compound; space group; case; method; remark; result
diamond-cubic Ge; Fd-3m; S-vacancy complex (S_{Ge}–Va_{Ge}), at the measured lattice, charge -2, atom: Ge with 1 S at 2.41 Å and 3 Ge at 2.45 to 2.48 Å, 2.4 Å from the defect; r2SCAN; -; "ground-state partial charge on germanium from Bader analysis 0.24 e; Δq_Bader(Ge) relative to the pristine bulk 0.24 e"
amorphous SiN:H containing 20 at.% hydrogen (modeled as Si44N62H26); -; reaction Si-H + H2S → Si-SH + H2 of one molecule with one Si-H bond, at one Si–H bond of length 1.48 Å chosen for a low saddle-point energy, with nearest neighbours 1 H and 3 N for the attacked atom and 1 Si for the leaving atom; r²SCAN+rVV10; "the glass is a bond-switching model; other bonds change too"; "ΔE_ZPE at the TS (vs. free gas + empty glass) 0.02 eV; ZPE correction to the reaction energy (relative to the free gas and the empty glass, by-product removed to the gas phase) -0.10 eV"
Cu_3/O-TiN(111) (full O layer on the next N sites); -; minimum-energy piled-up or vertical arrangement; r²SCAN+rVV10; an idealized termination; "r_min(Cu-Cu) within the cluster 2.28 Å; shortest distance to a surface O atom 1.87 Å; sum of the Bader charges of the cluster atoms 0.83 e; cluster-projected net spin moment, Hirshfeld scheme 0.0 Bohr magnetons; metal–support adhesion energy of the whole cluster, with the free cluster held in its adsorbed shape (positive if bound) 3.53 eV"
freestanding (101)-oriented HfO2 thin film 10 cation layers thick, cut from the ferroelectric orthorhombic Pca2_1 phase; -; bare slab, polar direction along c; LDA on r²SCAN+rVV10 geometries; "not checked against measurements; includes the effect of the field from its faces' net charge; it may have no barrier to the lower form; only metastable"; "slab energy in excess of the bulk crystal divided by the total area of both surfaces 2.324 J m-2; relative energy with the bulk monoclinic (P21/c) phase set to zero 576.4 meV per cation"
Si; Fd-3m; (110) equi-biaxial tensile straining with free Poisson relaxation perpendicular to the plane; r2SCAN; -; "out-of-plane strain at 0.8% biaxial strain -0.4 %; out-of-plane strain at 2% biaxial strain -0.9 %; out-of-plane strain at 4% biaxial strain -1.5 %; out-of-plane strain at 6% biaxial strain -2.0 %; out-of-plane strain at 8% biaxial strain -2.4 %; out-of-plane strain at 10% biaxial strain -2.7 %"
low-density amorphous InGaZnO4 (5.24 g/cm³); -; "O atom (bonded to 2 In and 1 Ga; 3.12 Å from the defect) at interstitial H (charge -1; as H on metal; nearest metals Zn at 1.6 Å, Zn at 1.7 Å, Ga at 3.0 Å, In at 3.1 Å and Zn at 3.1 Å)"; r2SCAN; "such values missed their lab check; a learned potential made the glass; usually not the lowest form at this charge; includes a lasting rearrangement of the glass; the sign means little, as η is near 1"; "¹⁷O quadrupole coupling constant (C_Q) 4.49 MHz; EFG tensor asymmetry 0.92"
the reaction MoO2(C2H5)Cl* → MoO2Cl* + C2H5* on Mo(110); -; -; harmonic transition-state theory on RPBE//rev-vdW-DF2; "the barrier may be too low, as DFT didn't follow the whole path; an earlier saddle may be higher"; "log₁₀ of the forward rate constant k_f (s⁻¹) at 200 °C 8.6; log₁₀ of the forward rate constant k_f (s⁻¹) at 300 °C 9.3; log₁₀ of the forward rate constant k_f (s⁻¹) at 400 °C 9.8; base-10 logarithm of the per-site reverse rate constant in s⁻¹ at 300 °C and unit coverages 6.1"
perovskite SrTiO3 with 1 Ti replaced by Al and 1 O by F in a supercell of 8 formula units; -; most favorable arrangement found, cell and ions relaxed, space group P1, referred to pseudo-cubic axes a ≤ b ≤ c; PBEsol; "the same calculation in r2SCAN+rVV10 missed its lab check; the cell is polar, so this may be a frozen ferroelectric's response; its symmetry isn't settled; omits the quantum motion that keeps real SrTiO3 non-polar"; "frequency of the a-polarised soft phonon 82 cm-1; wavenumber of the soft transverse optical phonon polarised along b 33 cm-1; ω_soft (E ∥ c) 33 cm-1; relative contribution of the soft mode to the lattice dielectric constant along a 0.28; Δε_soft/ε_ion along b 0.11; fraction of the c-axis ionic permittivity due to the soft mode 0.17"
α-Al2O3; -; C-vacancy pair (C_{Al}–Va_{Al}), charge -1, spin 1/2, about C1 symmetry, nucleus: O with 3 Al at 1.87 to 1.94 Å, with the most spin; r²SCAN on HSE06 geometries; -; "¹⁷O NQCC -10.6 MHz; net unpaired spin inside the atomic Voronoi polyhedron 0.665 electrons"
rutile SnO2; P42/mnm; vacancy of Sn, charge -3, spin 1/2, about C1 symmetry, nucleus: O with 2 Sn at 2.06 to 2.10 Å, with the most spin; HSE06; -; atomic p spin population ρ_p (PAW sphere) 0.722 electrons
bare Ru(0001) slab; -; "O atom (in CO; bonded to C) of reacted tricarbonyl(1,3-cyclohexadiene)ruthenium (split into C8H8O2Ru (on Ru) and CO (on Ru)), adsorbed at an areal density of 0.99/nm²"; r²SCAN+rVV10; other products may be lower; "O–C bond length 1.19 Å; height above the topmost non-hydrogen atom of the adsorbate-free surface 2.6 Å"
free-standing (110) film of 7 cation layers cut from zinc blende (F-43m) AlN; -; clean slab, indexed to a 4.4 × 4.4 × 4.4 Å bulk cell; r²SCAN+rVV10; not checked against measurements; "magnitude of the in-plane cation–anion polar displacement at the film center 0.023 Å; absolute out-of-plane polar displacement of the cations with respect to the anions at mid-film 0.000 Å"
short-circuited WN(0001)/Hf0.5Zr0.5O2(001)/WN(0001) capacitor with a polar Pca2_1 film and W-terminated electrodes; -; ferroelectric: ordered alloy, 8 cation layers, single domain, electrodes: NiAs-type WN strained to the ferroelectric, interfaces: abrupt, polarization reference: cubic fluorite; RPBE on r²SCAN+rVV10 geometries; "not checked against measurements; the electrode is strained by up to 7.2%"; out-of-plane E-field in the film (negative if depolarizing) -0.3 MV/cm
gaseous ScHCl2; -; name: dichlorohydridoscandium; CCSD(T)//ωB97X-D3(BJ); not checked against measurements; "vertical ionization energy 10.77 eV; adiabatic ionisation potential (AIP) for forming the rearranged cation 9.44 eV; vertical EA 1.22 eV; electron affinity (adiabatic) 1.43 eV; anion vertical electron detachment energy (VEDE) 1.69 eV"
one Pb atom on free-standing pristine monolayer h-BN; -; at the transition state for passing through; r²SCAN+rVV10; -; sheet deformation energy 12.62 eV
H-free a-SiO_xC_y with 9 at.% C (cell composition Si42C10O64); -; one Ne atom, passing through a ring of 10 Si, 1 C and 9 O at one periodic cell's bottleneck, centred 2.34 Å from the nearest atom of the undisturbed structure, closest contact 2.43 Å between Ne of the gas and O of the glass; r²SCAN on r²SCAN+rVV10 geometries; "not checked against measurements; the glass is a bond-switching model"; "bottleneck energy of the easiest permeation path through the glass, relative to the permeant in vacuum 0.25 eV; overall diffusion barrier along the optimal minimum-energy path (MEP) through the glass, referenced to the lowest-energy site 0.31 eV"
Ti + Kr system (two neutral atoms in free space); -; lowest electronic state found, unrestricted calculation; scalar-relativistic ωB97M-V; unlike r2SCAN's; "net number of unpaired spins at a separation of 2.2 Å 2; net number of unpaired spins at a separation of 2.4 Å 2; net number of unpaired spins at a separation of 2.6 Å 2; net number of unpaired spins at a separation of 2.8 Å 2; net number of unpaired spins at a separation of 3 Å 2"
rutile TiO2 supercell (8 formula units) with 1 Zr substituting for Ti; -; (101) thin film commensurately strained to IrO2, film space group P-1; HSE06 on r²SCAN+rVV10 geometries; "not checked against measurements; for one orientation of the dopants"; theoretical E_gap 3.5 eV
alpha-quartz SiO2; -; Ge-N pair (Ge_{Si}–N_{O}), net charge +1, spin quantum number 1, approx. C1 local symmetry; HSE06; -; "integrated spin density summed over all Ge sites 0.00 electrons; integrated spin density summed over all N sites 1.80 electrons; integrated spin density summed over all O sites 0.21 electrons; integrated spin density summed over all Si sites -0.01 electrons"
amorphous Si3N4 with 4.3 NH2 and 4.3 NH per nm²; -; "surface Si atom (bonded to 3 N, and to F of the adsorbate; 2.4 Å below the adsorbate-free surface's top heavy atom) beside reacted NF3 (split into N2 (with N from the slab, with no bond to the surface), 2 × F (on Si) and HF (with H from the slab, with no bond to the surface)), coverage 0.86 per nm²"; r²SCAN+rVV10; "one small patch, and a learned potential made the glass; the surface is metastable, as it has a lower form; other products may be lower"; "smallest bond length d(Si–N) 1.68 Å; longest Si–N bond 1.70 Å; Si(surface)-F(adsorbate) bond distance 1.61 Å"
interstitial hydrogen near the HfO2/Si(001) heterointerface; -; depth 3.7 Å in Si at interface 1 (top (001) Si face against HfO2), bonded to 2 Si in charge state +1 and to 1 Si in charge state -1; HSE06; one site in one model; "net spin magnetic moment in charge state +1 0.00 Bohr magnetons; d(H–Si), shortest bond of the H atom, q = +1 1.596 Å; IAO charge of the H atom, charge state +1 -0.14 e"
wurtzite-type AlN with scandium on 41.7% of the cation sites, segregated to every second (0001) plane; -; monodomain state, Al28Sc20N48 cell at its equilibrium lattice parameters; LDA; -; "piezoelectric stress coefficient e33 2.30 C/m²; piezoelectric stress coefficient e31 -0.66 C/m²; piezoelectric stress coefficient e15 -0.31 C/m²; clamped-film piezoelectric coefficient e31,f -2.34 C/m²"
a-InZnO (In:Zn = 1:5); -; "O atom (bonded to 1 In and 3 Zn; 2.73 Å from the defect) at interstitial H (charge -1; as a hydroxyl; nearest metals Zn at 2.4 Å, Zn at 2.5 Å, Zn at 2.5 Å, Zn at 2.6 Å and Zn at 2.7 Å)"; r2SCAN; "not checked against measurements; a learned potential made the glass; metals trap two of the electrons, and in HSE06 such forms are almost never as stable as charge +1; includes a lasting rearrangement of the glass; without the cell's charged background, about 0.2 eV higher per unit of positive charge; with the core hole its sign may differ"; "initial-state contribution to the O 1s binding energy shift from the average over O atoms in the defect-free film 0.14 eV; initial-state ΔBE(O 1s) vs. the same atom without the defect 0.26 eV"
amorphous In-Ga oxide (In:Ga = 3:1); -; "Ga atom (bonded to 4 O; 3.01 Å from the defect) at interstitial H (charge -1; as H on metal; nearest metals Ga at 1.5 Å, Ga at 3.0 Å, In at 3.0 Å, Ga at 3.1 Å and Ga at 3.2 Å)"; HSE06 on r²SCAN geometries; "such values missed their lab check; a learned potential made the glass; usually not the lowest form at this charge"; ⁷¹Ga NMR quadrupolar coupling parameter C_Q 23.5 MHz